PET-OMat-S (machine-learned potential) gives NiPdSi4Ti2 [Pm, monoclinic] a volume of 14.3 Å³ per atom.
DFT (PBE) predicts that Cs4HfPbCl12 [R-3m] has a volume of 34.5 Å³ per atom.